First-principles data

r2SCAN+rVV10 predicts that a (110)-oriented La3BiSe6 surface in Cmc21 (Se termination above La, from the bulk band edges) has an IP of 5.37 eV. HSE predicts that a (10-10)-oriented CaSnTeO6 surface in P-31c (Sn (out of SnTe) termination above 2 O, 2 O, Te (out of SnTe) and 2 O, from the bulk band edges) has an IP of 6.29 eV.